Simulation summary

tetragonal Ta3Si2 (P4/mbm) by SCAN+rVV10 -> DOS within ~0.4 eV of E_F 0.492 states/eV per atom
Sc5Al3 (P4/mmm), neutral He interstitial, 32-atom cell by r2SCAN+rVV10 -> DOS within ~0.4 eV of E_F 0.819 states/eV per atom
trigonal TiHf4NbC6 (P3m1) by TASK -> DOS within ~0.4 eV of E_F 0.168 states/eV per atom
LaIrO4 (P21/c), Ru substituting for Ir, 1 in 4 by N12 -> DOS within ~0.4 eV of E_F 0.631 states/eV per atom, spin polarisation near the Fermi level 5.43 %, cell spin magnetic moment 1.318 μ_B, max. atomic spin moment m_s 1.210 μ_B
cubic LiMgPtSb (F-43m), neutral platinum-on-antimony antisite defect, 32-atom cell by r2SCAN -> DOS within ~0.4 eV of E_F 0.190 states/eV per atom
hexagonal Ba5Al6 (P-6m2), potassium on the barium site (5-fold site), 1 in 15 by LDA -> DOS within ~0.4 eV of E_F 0.675 states/eV per atom
tetragonal MnCoGa2 (P4/mmm) by PBEsol -> DOS within ~0.4 eV of E_F 0.538 states/eV per atom, spin polarisation near the Fermi level -17.00 %, max. atomic spin moment m_s 2.391 μ_B
hexagonal CrNi7 (P-6m2), gold on the nickel site (site 3 of 3), 1 in 21 by r2SCAN -> DOS within ~0.4 eV of E_F 1.291 states/eV per atom, spin polarisation near the Fermi level -32.32 %, cell spin magnetic moment 21.13 μ_B, max. atomic spin moment m_s 2.799 μ_B
monoclinic Ca3Ag8Ga (Cm), neutral calcium vacancy (next to 12 Ag, 3 Ca and 1 Ga), 36-atom cell by LDA -> DOS within ~0.4 eV of E_F 0.425 states/eV per atom
monoclinic Pt9Ge5As (P21/m), middle pair by PBEsol -> DOS within ~0.4 eV of E_F 0.383 states/eV per atom
tetragonal YScRhPt (P4mm), neutral scandium vacancy, 32-atom cell by HSE06 -> DOS within ~0.4 eV of E_F 0.399 states/eV per atom
Ag5Cu4 (C2/m) by LDA -> DOS within ~0.4 eV of E_F 0.292 states/eV per atom
Si3C4 (Imm2), Ga substituting for Si (site 6 of 6), 16.7% Ga by HSEsol -> DOS within ~0.4 eV of E_F 0.100 states/eV per atom
trigonal ScPtZn (P31m), neutral interstitial carbon atom, 27-atom cell by r2SCAN -> DOS within ~0.4 eV of E_F 0.560 states/eV per atom
trigonal HfNi2As2 (P-3m1), neutral arsenic vacancy, 30-atom cell by HSE06 -> DOS within ~0.4 eV of E_F 0.403 states/eV per atom
HfNb2Al2 (P4/mbm), Hg substituting for Al, 1 in 12 by HISS -> DOS within ~0.4 eV of E_F 0.496 states/eV per atom
tetragonal TiPt5P (P4/mmm), tellurium on the phosphorus site, 1 in 4 by SG4 -> DOS within ~0.4 eV of E_F 0.682 states/eV per atom
tetragonal Zr2PtGa2 (P4/mbm), neutral platinum vacancy, 30-atom cell by r2SCAN+D3(BJ)+SOC -> DOS within ~0.4 eV of E_F 0.454 states/eV per atom
tetragonal Sn3Pb (I-42d) by MS2 -> DOS within ~0.4 eV of E_F 0.497 states/eV per atom, ΔH_mix from the I41/amd end members Sn and Pb 11.56 meV per atom
trigonal Zr6CuGa2 (P31m), cadmium on the gallium site, 1 in 12 by r2SCAN -> DOS within ~0.4 eV of E_F 1.055 states/eV per atom
Co3NiAl4 (P4/mmm) by LDA -> DOS within ~0.4 eV of E_F 0.504 states/eV per atom, max. atomic spin moment m_s 0.000 μ_B
Ba3Fe2O5Te (P4/mmm), N substituting for O (site 2 of 2), 1 in 15 by PBEsol (remark: not the ground state) -> DOS within ~0.4 eV of E_F 0.492 states/eV per atom, spin polarisation near the Fermi level -25.79 %, cell spin magnetic moment 21.89 μ_B, max. atomic spin moment m_s 3.168 μ_B
trigonal Hf5S3Se5Te2 (P3m1), phosphorus on the selenium site (site 2 of 5), 1 in 15 by HSE06+D3(BJ) -> DOS within ~0.4 eV of E_F 0.092 states/eV per atom
monoclinic Hf2Ni3Cu4 (C2/m) by PBEsol -> DOS within ~0.4 eV of E_F 0.529 states/eV per atom